| crystal | symmetry | system | functional | κ_lat [W m-1 K-1] | lattice thermal conductivity κl in the absence of isotopic disorder [W m-1 K-1] | lattice thermal conductivity including grain-boundary scattering (100 nm grains) [W m-1 K-1] | thermal diffusivity due to phonons [mm²/s] | CV [MJ/(m³ K)] | heat-capacity-weighted phonon–phonon linewidth in per cent of frequency |
|---|---|---|---|---|---|---|---|---|---|
| Cu2ZnSiTe3S | #8 | T/K = 300 | DFT (r2SCAN) | 6.0 | 6.1 | 2.8 | 3.8 | 1.60 | 1.7 |